Q: What does HSEsol give for K2AuCl4 (space group P4/mmm) (remark: doubtful: a missing or small moment may come from starting with too little spin, or none)?
A: The D(E) averaged from about 0.4 eV below to about 0.4 eV above E_F is 0.308 states/eV per atom.

Task: estimate the GGA-PBEsol result for Cs2S2O5 (space group P1).
Answer: density 3.283 g cm⁻³, mean NN distance 1.864 Å, b 5.580 Å, c 7.596 Å and average distance from S to its 2 nearest neighbors 1.500 Å

Task: estimate the r²SCAN result for Mg3ZnTe4 (space group P-43m).
Answer: minimum optical phonon frequency ω_min at the Γ point (imaginary modes negative) 57.89 cm⁻¹, mean high-frequency relative permittivity 5.566, orientationally averaged refractive index in the long-wavelength limit 2.359 and linear birefringence (e-ray index minus o-ray index) 0.000

Q: What does r²SCAN give for MgHgZnCdTe4 (space group Cm) (biaxially strained by -3% in the (010) plane, cell otherwise fixed)?
A: The calculated band gap E_g is 1.2 eV.